DFT results

C₇H₉NO₂ [P1̄, #2] by r2SCAN+rVV10 → carbon 2p occupation number per atom 2.8, mean energy of the filled carbon 2p states measured from the valence band edge -4.55 eV, hydrogen 1s occupation number per atom 0.6, mean energy of the filled hydrogen 1s states measured from the valence band edge -5.22 eV, oxygen 2p occupation number per atom 4.7, mean energy of the filled oxygen 2p states measured from the valence band edge -3.15 eV
La2Fe9Al [Cmmm] by DFT-r2SCAN → aluminum 3p occupation number per atom 2.6, band center ε_3p − EF of occupied Al states -2.86 eV
CsPaSe2Cl [P21/m] by r2SCAN+rVV10 → cesium 5p occupation number per atom 6.0, mean energy of the filled cesium 5p states measured from the valence band edge -9.13 eV, protactinium 6d occupation number per atom 2.3, protactinium 5f occupation number per atom 1.8, mean energy of the filled protactinium 5f states measured from the valence band edge -1.05 eV, selenium 4p occupation number per atom 4.6
CaCu2O4 [Pmna] by DFT-r2SCAN → copper 3d occupation number per atom 9.0, mean energy of the filled copper 3d states measured from the valence band edge -2.90 eV, oxygen 2p occupation number per atom 5.0, mean energy of the filled oxygen 2p states measured from the valence band edge -2.50 eV
Mg6In5Sn [Cmmm] by DFT-r2SCAN → tin 5p occupation number per atom 3.3, band center ε_5p − EF of occupied Sn states -3.05 eV
K2Ta2O3F6 [Pnma] by DFT-r2SCAN → fluorine 2p occupation number per atom 5.6, mean energy of the filled fluorine 2p states measured from the valence band edge -2.52 eV
KNiCoCl₆ [P312, #149] by r2SCAN+U+rVV10 → chlorine 3p occupation number per atom 5.5, mean energy of the filled chlorine 3p states measured from the valence band edge -1.96 eV
LiAcTeO₅ [C2/c, #15] by DFT-r2SCAN → tellurium 5p occupation number per atom 1.2, mean energy of the filled tellurium 5p states measured from the valence band edge -5.09 eV, oxygen 2p occupation number per atom 5.0, mean energy of the filled oxygen 2p states measured from the valence band edge -1.97 eV
Ta2NiPt [P4mm] by DFT-r2SCAN → tantalum 5d occupation number per atom 4.0, band center ε_5d − EF of occupied Ta states -2.89 eV, nickel 3d occupation number per atom 8.8, band center ε_3d − EF of occupied Ni states -2.12 eV, platinum 5d occupation number per atom 8.8, band center ε_5d − EF of occupied Pt states -4.26 eV
KTeOF₃ [P4₂/n, #86] by DFT-r2SCAN → potassium 3p occupation number per atom 6.0, mean energy of the filled potassium 3p states measured from the valence band edge -10.86 eV, tellurium 5s occupation number per atom 1.5, mean energy of the filled tellurium 5s states measured from the valence band edge -7.82 eV, tellurium 5p occupation number per atom 1.7, mean energy of the filled tellurium 5p states measured from the valence band edge -4.20 eV
Sc₂Ni₂Si [C2/c, #15] by DFT-r2SCAN → scandium 3d occupation number per atom 1.9, band center ε_3d − EF of occupied Sc states -2.18 eV, nickel 3d occupation number per atom 8.9, band center ε_3d − EF of occupied Ni states -2.37 eV, silicon 3p occupation number per atom 3.4, band center ε_3p − EF of occupied Si states -3.56 eV
Y6Sn2SbSe3 [C2/m] by r2SCAN+rVV10 → yttrium 4d occupation number per atom 2.0, band center ε_4d − EF of occupied Y states -2.98 eV, tin 5s occupation number per atom 1.3, band center ε_5s − EF of occupied Sn states -7.37 eV, tin 5p occupation number per atom 3.2, band center ε_5p − EF of occupied Sn states -1.72 eV
C16H14Ag4I5N [Pc] by r2SCAN+rVV10 → silver 4d occupation number per atom 9.9, mean energy of the filled silver 4d states measured from the valence band edge -3.00 eV, carbon 2p occupation number per atom 2.7, mean energy of the filled carbon 2p states measured from the valence band edge -5.60 eV, nitrogen 2p occupation number per atom 2.6, mean energy of the filled nitrogen 2p states measured from the valence band edge -7.00 eV
CsKBa₂I₆ [R3, #146] by r2SCAN+rVV10 → iodine 5p occupation number per atom 5.8, mean energy of the filled iodine 5p states measured from the valence band edge -0.64 eV
CuH₄P₂O₆ [P2₁/c, #14] by DFT-r2SCAN → copper 3d occupation number per atom 9.2, mean energy of the filled copper 3d states measured from the valence band edge -1.75 eV, hydrogen 1s occupation number per atom 0.7, mean energy of the filled hydrogen 1s states measured from the valence band edge -5.65 eV, phosphorus 3p occupation number per atom 1.5, mean energy of the filled phosphorus 3p states measured from the valence band edge -6.17 eV
Pu2Ni17 [P63/mmc] by DFT-r2SCAN → plutonium 6d occupation number per atom 3.0, band center ε_6d − EF of occupied Pu states -3.32 eV, plutonium 5f occupation number per atom 5.3, band center ε_5f − EF of occupied Pu states -1.13 eV, nickel 3d occupation number per atom 8.8, band center ε_3d − EF of occupied Ni states -2.17 eV
Sr2Au5Ga3 [P-4m2] by DFT-r2SCAN → gold 5d occupation number per atom 9.7, band center ε_5d − EF of occupied Au states -4.62 eV, gallium 4s occupation number per atom 1.2, band center ε_4s − EF of occupied Ga states -6.64 eV, gallium 4p occupation number per atom 2.5, band center ε_4p − EF of occupied Ga states -3.19 eV
CuInNpSe3 [Cmcm] by r2SCAN+rVV10 → neptunium 5f occupation number per atom 4.0, mean energy of the filled neptunium 5f states measured from the valence band edge -1.21 eV, selenium 4p occupation number per atom 4.5, mean energy of the filled selenium 4p states measured from the valence band edge -2.96 eV
AcTl₃ [Pm3̄m, #221] by DFT-r2SCAN → actinium 6d occupation number per atom 2.3, band center ε_6d − EF of occupied Ac states -2.31 eV, actinium 5f occupation number per atom 0.4, band center ε_5f − EF of occupied Ac states -3.16 eV, thallium 6s occupation number per atom 1.4, band center ε_6s − EF of occupied Tl states -6.13 eV
La₂Rh₂Sn [Immm, #71] by DFT-r2SCAN → tin 5s occupation number per atom 1.3, band center ε_5s − EF of occupied Sn states -7.80 eV, tin 5p occupation number per atom 2.7, band center ε_5p − EF of occupied Sn states -2.58 eV
BaCa₆V₄O₁₇ [R3̄m, #166] by DFT-r2SCAN → barium 5p occupation number per atom 5.9, mean energy of the filled barium 5p states measured from the valence band edge -11.43 eV, vanadium 3d occupation number per atom 3.0, mean energy of the filled vanadium 3d states measured from the valence band edge -4.14 eV, oxygen 2p occupation number per atom 5.0, mean energy of the filled oxygen 2p states measured from the valence band edge -2.95 eV
ErMn₆Sn₆ [P6/mmm, #191] by DFT-r2SCAN → erbium 5d occupation number per atom 2.4, band center ε_5d − EF of occupied Er states -2.62 eV, manganese 3d occupation number per atom 5.7, band center ε_3d − EF of occupied Mn states -2.77 eV, tin 5s occupation number per atom 1.5, band center ε_5s − EF of occupied Sn states -7.71 eV
Mg₃AuSn [Pmma, #51] by DFT-r2SCAN → gold 5d occupation number per atom 9.8, band center ε_5d − EF of occupied Au states -5.35 eV, tin 5s occupation number per atom 1.8, band center ε_5s − EF of occupied Sn states -7.26 eV, tin 5p occupation number per atom 3.7, band center ε_5p − EF of occupied Sn states -2.86 eV
Ta₃FeN [Cmcm, #63] by DFT-r2SCAN → tantalum 5d occupation number per atom 3.8, band center ε_5d − EF of occupied Ta states -2.94 eV, iron 3d occupation number per atom 6.8, band center ε_3d − EF of occupied Fe states -2.38 eV, nitrogen 2p occupation number per atom 4.1, band center ε_2p − EF of occupied N states -6.55 eV